DFT results

Sr2NdCu2NbO8 (#140) by r²SCAN -> ab-plane hole mass 0.43 m₀
Ba$_8$Sb$_4$H$_2$O (No. 139) by r²SCAN+rVV10 -> ab-plane hole mass 0.31 m₀, hole mass parallel to the c-axis 8.7 m₀
AgPuH$_2$Br$_8$ (No. 2) by r²SCAN+rVV10 -> hole effective mass along a direction 3° from [101] 0.83 m₀, hole effective mass along [010] 2.4 m₀, hole effective mass along a direction 7° from [10$\bar{1}$] 23 m₀
lithium strontium orthosilicate (Li$_2$SrSiO$_4$) (No. 152) by r²SCAN -> ab-plane hole mass 7.8 m₀, hole mass parallel to the c-axis 4.8 m₀
Na$_5$SrNbP$_4$ (No. 9) by r²SCAN -> hole effective mass at 3° from the normal to the ab plane 3.3 m₀, hole effective mass along [010] 6.2 m₀, hole mass 3° off the a-axis 12 m₀
BiAgCaF6 (P42nm, no. 102) by r²SCAN -> ab-plane hole mass 8.0 m₀
Rb$_3$K$_3$CrBr$_8$ (No. 12) by r²SCAN+U+rVV10 -> hole mass 12° off the a-axis 14 m₀, hole effective mass along [010] 34 m₀, hole effective mass at 12° from the normal to the ab plane 44 m₀
Li$_3$Sc$_2$TiS$_6$ (No. 12) by r²SCAN -> hole effective mass along [010] 1.3 m₀, hole effective mass along a direction 9° from [101] 14 m₀, hole effective mass along a direction 9° from [10$\bar{1}$] 38 m₀
Fr$_6$SnCl$_8$ (No. 148) by r²SCAN+rVV10 -> ab-plane hole mass 19 m₀, hole mass parallel to the c-axis 41 m₀
Na$_4$Y$_3$CrS$_8$ (No. 166) by r²SCAN -> ab-plane hole mass 0.92 m₀, hole mass parallel to the c-axis 5.4 m₀
Mg$_6$NiCrO$_8$ (No. 123) by r²SCAN+U -> ab-plane hole mass 8.2 m₀, hole mass parallel to the c-axis 0.44 m₀
CsSi(P$_2$O$_7$)F (No. 4) by r²SCAN -> hole mass 2° off the a-axis 2.9 m₀, hole effective mass along [010] 28 m₀